Measurements on MnTe (zincblende, F-43m) find a band gap of 3.2 eV (film, s-p bandgap, MBE epilayer, optical reflectance). At the HSE06 level, zinc-blende MnTe shows a computed least direct gap of 2.83 eV.

According to HSE06, ClCs₃O (Cmcm) has a computed least direct gap of 2.27 eV.

In the lab, BeN2Si (wurtzite, P63mc) shows a density of 3.24 g/cm³ (X-ray density). According to HSE06, BeN₂Si (P4̄m2) has a computed least direct gap of 4.92 eV and a density of 3.29 g/cm³.

At the HSE06 level, Ag₂O₄Te (Cmmm) shows a computed least direct gap of 1.21 eV.

According to HSE06, AgCsI₂ (I4/mcm) has a computed least direct gap of 3.76 eV.

According to HSE06, KCu2TaS4 (Ama2) has a computed least direct gap of 3.07 eV.

According to HSE06, K2CuAuCl6 (C2/m) has a computed least direct gap of 1.04 eV.

At the HSE06 level, CdK₂Sn (Cmcm) shows a computed least direct gap of 0.61 eV.

At the HSE06 level, AgTe₂Tm (P6₃mc) (remark: 4f levels left out) shows a computed least direct gap of 2.54 eV.

At the HSE06 level, GaNaS₂ (I4̄2d) shows a computed least direct gap of 3.80 eV.

At the HSE06 level, Al₂CaP₂ (P6₃/mmc) shows a computed least direct gap of 2.46 eV.

At the r2SCAN level, BaIrMnO₆ (P312) shows a computed least direct gap of 0.71 eV.